Computed values

Compound  Space group  Method  N_3d(EF) of Cu in states/(eV·Cu atom)  N_1s(EF) of H in states/(eV·H atom)  N_5s(EF) of Te in states/(eV·Te atom)  N_5p(EF) of Te in states/(eV·Te atom)
triclinic CuHTe  P-1, no. 2  r2SCAN+rVV10  0.15  0.002  0.015  0.46